Simulation summary

Within r2SCAN, Fe₂Ge (space group Pnma) is found to have a bulk modulus B0 of 111 GPa.
Cs2ThBr2Cl4 (space group C2/m) was studied in r2SCAN + SOC, where its band gap Eg including spin-orbit coupling (r2SCAN) equals 4.74 eV.